Simulation summary

[HSE06-D3(BJ)//r2SCAN+rVV10] amorphous Al2O3 with 7.2 F per nm², reaction Al(NH3)* + NH3(g) → Al(NH3)2* at a top Al atom (originally bonded to 2 O and 2 F), 1.11 nm² cell (remark: not checked against measurements; a state may be metastable; one patch of a glass that a learned potential made; the surface is metastable, as it has a lower form): reaction energy of the ligand's uptake = -1.22 eV